Simulation summary

| crystal | symmetry | case | theory | remark | result |
|---|---|---|---|---|---|
| wurtzite AlN | P63mc | Co migration by the interstitial mechanism, path: the lowest for long-range travel within one plane, charge +1 | r²SCAN | the supercell may bias an open shell's anisotropy; not checked against measurements | lowest eigenvalue of the saddle-point elastic dipole tensor relative to the orientation-averaged ground state (positive for lattice expansion) 2.3 eV; intermediate principal component of the activation elastic dipole, saddle point minus orientation-averaged ground state (positive if it expands the crystal) 3.4 eV; largest eigenvalue of ΔP_ij = P_ij(saddle) − ⟨P_ij(ground state)⟩ averaged over orientations (positive for lattice expansion) 18.8 eV |
| low-density amorphous InGaZnO4 (5.53 g/cm³) | - | 24 In atoms, defect-free, quenched sample 6 | HSE06 on r2SCAN geometries | such values missed their lab check, which had only other elements; a learned potential made the glass | average absolute nuclear quadrupole coupling constant C_Q of ¹¹⁵In across all sites 208 MHz; average absolute nuclear quadrupole coupling constant (C_Q) of ¹¹⁵In for the 3 sites with 4-fold oxygen coordination 178 MHz; average absolute nuclear quadrupole coupling constant (C_Q) of ¹¹⁵In for the 11 sites with 5-fold oxygen coordination 221 MHz; average absolute nuclear quadrupole coupling constant (C_Q) of ¹¹⁵In for the 10 sites with 6-fold oxygen coordination 203 MHz |
| Ga2O3 in the amorphous phase | - | O atom (bonded to 4 Ga; 3.16 Å from the defect) at an O vacancy holding one H (charge -1; as H on metal; the missing O was bonded to 3 Ga; nearest metals Ga at 1.7 Å, Ga at 1.9 Å, Ga at 2.3 Å, Ga at 3.4 Å and Ga at 3.6 Å) | LAK on r2SCAN geometries | such values missed their lab check; a learned potential made the glass; metals trap two of the electrons, and in HSE06 such forms are almost never as stable as charge +1 | C_Q (e²qQ/h) of ¹⁷O -2.54 MHz |
| Y–Bi pair (neutral atoms, isolated) | - | lowest electronic state found, head-on collision, by centre-of-mass energy | scalar-relativistic r2SCAN | not checked against measurements | closest-approach distance at 300 eV 0.999 angstrom; closest-approach distance at 1000 eV 0.742 angstrom; closest-approach distance at 3000 eV 0.537 angstrom |
| gas-phase dissociative electron attachment e⁻ + GaH2(SiMe3) → GaH(SiMe3) + H⁻ | - | - | ωB97M-V//ωB97X-D3(BJ) | not checked against measurements | thermodynamic energy threshold E_thr at 0 K 2.53 eV |
| a-Si3N4 with an areal density of 4.3 per nm² for NH2 and 4.3 per nm² for NH | - | reaction [C2H2N3]* + Ru(EtCp)2 → EtCp* + [C2H2N3]Ru(EtCp) (Ru(EtCp)2 = bis(ethylcyclopentadienyl)ruthenium) at a full inhibitor layer of 1,2,4-triazole (bound by triazole + NH2* → C2H2N3* + NH3; 3.4 per nm²), less one molecule per cell,, 1.16 nm² cell | HSE06-D3(BJ)//r2SCAN+rVV10 | not checked against measurements; from a constrained structure, not a true saddle; its edge-sharing tetrahedra may be unusually reactive; one patch of a glass that a learned potential made; the slab has a lower form | E_TS relative to the separated reactants 4.80 eV; transition-state energy relative to the adsorbed state 5.93 eV |
| F on O's site in amorphous In-Ga-Zn oxide (In:Ga:Zn = 1:1:2) | - | - | HISS | a learned potential made the glass; not checked against measurements; some of its traps are shallow in r2SCAN, and may ionise in a larger cell | standard deviation among sites of the thermodynamic charge transition level (+1/-1) 0.36 eV |
| oxygen interstitial defect in a-In-Ga-O, In/Ga = 2/1 | - | at a site where it rests at charge 0 as a peroxide ion, with O bonded to In at 2.26 Å, In at 2.35 Å, and O bonded to Ga at 1.93 Å, In at 2.21 Å, In at 2.40 Å, Fermi level at the conduction band minimum, against ½O2 | DD-PBE0 | a learned potential made the glass; not checked against measurements, and a related check on crystals missed; one site in one model; includes a lasting rearrangement of the glass | defect formation energy, q = -2 -1.85 eV |
| Ga–Xe pair (neutral atoms, isolated) | - | lowest electronic state found, relative to the separate atoms | scalar-relativistic LDA | not checked against measurements | interatomic potential at 1.3 Å 55.54 eV; interatomic potential at 1.4 Å 38.36 eV; interatomic potential at 1.5 Å 26.63 eV; interatomic potential at 1.6 Å 18.53 eV; interatomic potential at 1.8 Å 8.987 eV; interatomic potential at 2 Å 4.311 eV |
| Mn–Mo pair (neutral atoms, isolated) | - | lowest electronic state found, relative to the separate atoms | scalar-relativistic Hartree-Fock | not checked against measurements | interatomic potential at 0.25 Å 10704.5 eV; interatomic potential at 0.3 Å 7019.1 eV; interatomic potential at 0.35 Å 4681.3 eV; interatomic potential at 0.4 Å 3265.5 eV; interatomic potential at 0.45 Å 2343.2 eV; interatomic potential at 0.5 Å 1713.9 eV |
| oxygen vacancy near the a-HfO2/a-InGaZn4O7 interface | - | 0.6 Å into the amorphous InGaZn4O7 from interface 1, total charge +2, reaction: H in the O vacancy + H on a nearby anion → the vacancy + H2 | HSE06 + transition-state theory with a kT/h prefactor | one path at one site in one model; not checked against measurements | lg(k_f/s⁻¹), ZPE-corrected, at 125 °C 3.3; lg(k_f/s⁻¹), ZPE-corrected, at 400 °C 7.4 |
| hydrogen interstitial defect in a-In-Ga-O, In/Ga = 1/5 | - | charge 0, with H bonded to Ga at 2.07 Å, Ga at 2.07 Å, and 2.23 Å from the nearest O | r²SCAN | a learned potential made the glass | Bader atomic charge of H -0.06 e |
| gaseous SiS | - | name: silicon monosulfide | CCSD(T)//ωB97X-D3(BJ) | - | ionization energy without geometry relaxation 10.46 eV; adiabatic ionization potential 10.37 eV |
| bare W(110) | - | bis(2,4-dimethylpentadienyl)ruthenium adsorbed, 1.13 nm² cell | transition-state theory on optB88-vdW//r2SCAN+rVV10 | not checked against measurements; crowded by its periodic images; the adsorbed molecule has a nearly broken bond | Arrhenius desorption activation energy of the intact molecule at 250 °C 4.46 eV; log10 of the molecular desorption rate constant in s⁻¹ at 150 °C -34.1; log10 of the molecular desorption rate constant in s⁻¹ at 250 °C -23.9; log10 of the molecular desorption rate constant in s⁻¹ at 350 °C -17.1; log10 of the molecular desorption rate constant in s⁻¹ at 450 °C -12.1 |
| reaction RhCp(CO)2(g) + 1/2 chd(g) → Rh(s) + 1/2 C6H6(g) + CpH(g) + 2 CO(g) | - | chd: 1,3-cyclohexadiene | ωB97M-V with measured sublimation enthalpies | this method missed its lab check | ΔH_rxn(298 K) 0.14 eV |
| gas-phase dissociative electron attachment e⁻ + TaF5(NMe3) → TaF4(NMe3) + F⁻ | - | - | ωB97M-V//ωB97X-D3(BJ) | not checked against measurements | thermodynamic energy threshold E_thr at 0 K 2.89 eV |
| gaseous Mo(EtCp)⁺ | - | triplet, rearranged, cation of: (ethylcyclopentadienyl)molybdenum | ωB97X-D3(BJ) | - | Mo partial atomic charge (Hirshfeld) 0.64 e; Hirshfeld N_α − N_β for the Mo atom 1.79 |
| gaseous TaF4(OtBu)⁺ | - | doublet, rearranged, cation of: (tert-butoxo)tetrafluorotantalum | ωB97X-D3(BJ) | - | shortest tantalum–fluorine distance 1.836 angstrom; Ta–O separation 2.101 angstrom |
| formation of SiH3F and SnH4 from HF and SnH3(SiH3) in aqueous solution | - | undissociated molecules at 1 mol/L in pure water, no explicit solvent | DLPNO-CCSD(T)/CBS//B3LYP-D4 plus ωB97M-V/SMD solvation | checked against only a few measurements; the continuum hydrates HF too weakly | free energy of reaction ΔG_r (T = 25 °C) -86.5 kJ mol⁻¹ |
| single Cu adatom on TiN(111) with 1 ML of O occupying the sites of the next N layer | - | - | transition-state theory on rev-vdW-DF2 with r2SCAN+rVV10's prefactor | the same calculation in r2SCAN+rVV10 missed its lab check on barriers; an idealized termination; only a scale, as the barrier is under 3 kT | k_hop per path along the easiest direction (T = 250 °C) 2.2e+11 s⁻¹; k_hop per path along the easiest direction (T = 400 °C) 3.7e+11 s⁻¹ |
| Sc-doped rocksalt GaN with 50% of the cation sites substituted | - | stress-free, one quasi-random Ga24Sc24N48 cell | r2SCAN+rVV10 | - | mean net Bader charge of Ga 1.68 e; mean net Bader charge of Sc 1.91 e; mean net Bader charge of N -1.79 e |
| amorphous In-Ga-Zn oxide (In:Ga:Zn = 5:1:6) | - | Zn atom (bonded to 4 O; 3.56 Å from the defect) at interstitial H (charge -1; as a hydroxyl; nearest metals Zn at 2.4 Å, Zn at 2.5 Å, In at 2.7 Å, Zn at 2.9 Å and Zn at 3.3 Å) | LAK on r2SCAN geometries | such values missed their lab check; a learned potential made the glass; it may ionize in a larger cell; metals trap two of the electrons, and in HSE06 such forms are almost never as stable as charge +1 | ⁶⁷Zn quadrupole coupling C_Q (eQV_zz/h) 23.5 MHz |
| B3Rh7 | P6_3mc | r2SCAN structure | r2SCAN + SOC | - | mean Fermi velocity v_F 1.62 ×10⁵ m/s |
| gas-phase ion-pair formation e⁻ + n-Si4H10 → SiH3SiHSiH2SiH3⁺ + H⁻ + e⁻ | - | parent molecule: tetrasilane | CCSD(T)//ωB97X-D3(BJ) | not checked against measurements | thermodynamic energy threshold E_thr at 0 K 9.64 eV |